DFT results

With DFT-HSE06, we obtain for the AgZnGaS3 (010) surface (space group #8) (9.5 Å thick film) an electron affinity χ of 3.68 eV.
With r2SCAN+rVV10, we obtain for the Ti4MoCo3 (110) surface (space group #123) (10.7 Å thick film) a surface energy of 2.39 J m⁻².